Simulation summary

MS-PBEl run on Mg2NiO3 (space group P-3m1), (11-20) surface, 8.9 Å film finished: EA = 3.32 eV
PBEsol run on SrCa2Zn5Ga4 (space group C2) finished: heat of formation = -0.34 eV/atom
PBEsol run on Hg2Zn2S3Se (space group Cm) finished: theoretical smallest valence-to-conduction band gap at the same k-point = 0.355 eV
vdW-DF-C09 run on NbBSe (space group R-3m), sheet, 1 layer finished: D(E) averaged from about 0.2 eV below to about 0.2 eV above E_F = 0.241 states/eV per atom
MACE-MPA-0 (machine-learned potential) run on Ba2CuGa7 (space group C222), Ga-site Zn (Zn_Ga) (site 1 of 5), 1 out of 21 finished: ΔE_sub = 0.27 eV
B3PW91 run on 15R-ZnS (space group R3m), Nb substituting for Zn (site 4 of 5), 20% Nb (remark: doubtful: the moment doesn't fit the electron count, so bands are partly filled on this k-mesh) finished: theoretical largest E_g near the Fermi energy = 0.959 eV, theoretical energy of the lowest unoccupied state relative to the highest occupied state = 0.000 eV, cell spin magnetic moment = 1.117 μB, largest local spin magnetic moment μ_spin = 0.646 μB [experimental value: undoped ZnS (sphalerite, F-43m): band gap = 3.7 eV (0 K)]
r2SCAN run on KTe (dipotassium ditelluride) (space group P6_3/mmc), (11-20) surface plane, d_slab = 5.6 Å finished: VBM depth below vacuum = 3.40 eV
r2SCAN run on YCo4Ni8 (space group C2/m), neutral Co-on-Ni antisite (10-fold site), 26-atom cell, from the pure elements (remark: doubtful: it includes the strain energy of another functional's geometry) finished: formation energy = 0.06 eV
DD-r2SCANH run on MgZn3S2Te2 (space group Pm), neutral Mg-on-Zn antisite (site 1 of 3), 32-atom cell finished: theoretical largest E_g near the Fermi energy = 2.161 eV, theoretical energy of the lowest unoccupied state relative to the highest occupied state = 2.161 eV
OFR2 run on Au5Sn (space group R32), Bi substituting for Sn, 1 in 4 (remark: doubtful: it includes the strain energy of another functional's geometry) finished: ΔE_sub = 0.57 eV
HSE06+D3(BJ) run on Pt2Se3Te, neutral Pt vacancy (next to 4 Se and 2 Te) in a sheet, 24-atom cell finished: theoretical energy of the lowest unoccupied state relative to the highest occupied state = 0.000 eV
TPSS run on TaNiSi (space group P-62m), Si-site As (As_Si) (next to 3 Ni and 6 Ta), 16.7% As-doped finished: D(E) averaged from about 0.4 eV below to about 0.4 eV above E_F = 0.684 states/eV per atom
HSE06 run on Al7PAs6 (space group Cm), Sb substituting for P, 1 in 5 finished: ΔE_sub = 1.10 eV
HSE06 run on Y3PdCu2(110) surface (space group P4/mmm), d_slab = 7.3 Å finished: theoretical band gap = 0.00 eV
HSE06 run on orthorhombic lanthanum gallium oxide, La-site Ti (Ti_La), 1 out of 8 (remark: doubtful: it includes the strain energy of another functional's geometry) finished: ΔE_sub = 3.43 eV
rev-vdW-DF2 run on Mo2ReSnS8 (space group Cm) finished: D(E) averaged from about 0.4 eV below to about 0.4 eV above E_F = 0.119 states/eV per atom